Nb2 Ru1 Ta3 (space group C2/m) was studied in r2SCAN meta-GGA, where its V/N equals 17.2 A^3/atom.
Within r2SCAN meta-GGA, Ac2 Au2 Pb1 (space group P4/mbm) is found to have a V/N of 29.8 A^3/atom.
Within r2SCAN meta-GGA, Ca2 Pb1 Pt2 (space group Fdd2) is found to have a V/N of 23.4 A^3/atom.
Ag1 Pb1 Sb1 Te3 (space group P3m1) was studied in r²SCANh, where its V/N equals 30.7 A^3/atom.